When Cu substituting for Ir (site 3 of 3) in Ca2Ir5B4 in Fmmm (1 in 15) is calculated with PBEsol, the substitution energy is 1.50 eV. When a neutral Sn vacancy in SnGe9Si2 in P-4m2 (48-atom cell, from the pure elements) is calculated with LDA (remark: doubtful: it includes the strain energy of another functional's geometry), the formation energy is 2.34 eV. When a neutral Te vacancy (site 5 of 7) in WV3SeTe7 in Cm (36-atom cell, from the pure elements) is calculated with rVV10 (remark: doubtful: it relaxed to a cell whose proportions differ from the given one's by over 8%), the formation energy is 0.83 eV. When hexagonal Na$_{3}$LiC$_{2}$O$_{6}$ in #187 is calculated with SevenNet-l3i5+D3(BJ) (machine-learned potential), the formation energy is -1.76 eV/atom. When the (110) surface of TiVCrMn in P4mm (10.2 Å film) is calculated with r2SCAN, the mean distance to the nearest neighbour is 2.437 Å. When a neutral Mn vacancy in MnRh in Pm-3m (32-atom cell) is calculated with PBEsol, the mean outward shift of the defect site's first shell of neighbours is -0.011 Å and the largest shift of a host atom is 0.036 Å. We ran mBEEF on a (110) slab of cubic LiTaCoGa in #216 (thickness t = 10.3 Å) (remark: doubtful: it includes the strain energy of another functional's geometry) and found that its surface energy is 2.28 J/m2. We ran PBEsol on orthorhombic Ba$_{2}$Ag$_{4}$Sn$_{3}$Ge in #38 and found that its bulk modulus is 61 GPa. When monoclinic Al$_{3}$Ga$_{3}$S$_{6}$Te$_{2}$Se in #8 is calculated with r2SCAN, the mean electron effective mass is 0.36 m_e. When Sb substituting for Au in A15 V3Au in Pm-3n (25% Sb) is calculated with r2SCAN+D3(BJ)-ATM, the density of states within about 0.4 eV of the Fermi level is 1.130 states/eV per atom. When a (100) slab of orthorhombic CdHg$_{4}$STe$_{4}$ in #44 (thickness t = 9.0 Å) is calculated with HSE12s, the electron affinity is 4.14 eV. When the neutral Vac$_{Ge}$ defect in tetragonal GaGe$_{2}$Sb in #122 (supercell size: 32 atoms) is calculated with PBEsol, the density of states within about 0.4 eV of the Fermi level is 0.109 states/eV per atom. We ran r2SCAN on a (001) slab of monoclinic Ag$_{4}$Cu in #15 (thickness t = 6.9 Å) and found that its mean distance to the nearest neighbour is 2.723 Å, its distance between the film's outermost nuclei is 4.734 Å and its shortest distance between two atoms is 2.595 Å. As measured, Ni3Sn4 (C2/m) has a density of 8.65 g/cm³ (298 K). When Ni3Sn4 in P-1 is calculated with r2SCAN, the lattice constant a is 4.056 Å, the lattice constant b is 5.203 Å, the lattice constant c is 6.419 Å, the density is 8.712 g/cm³, the mean distance to the nearest neighbour is 2.585 Å and the mean distance from Ni to its 8 nearest neighbours is 2.645 Å. We ran BEEF-vdW on the neutral Vac$_{As}$ defect (site 3 of 5) in rhombohedral GaAl$_{6}$P$_{2}$As$_{5}$ in #160 (supercell size: 42 atoms) (remark: doubtful: the moment doesn't fit the electron count, so bands are partly filled on this k-mesh) and found that its net spin moment of the cell is 0.875 μB and its largest spin moment on one atom is 0.050 μB. We ran optB88-vdW on the Br$_{S}$ defect (site 2 of 3) in monoclinic Ta$_{2}$PdS$_{6}$ in #12 (sublattice concentration 1/18) (remark: doubtful: it includes the strain energy of another functional's geometry) and found that its substitution energy is 0.43 eV.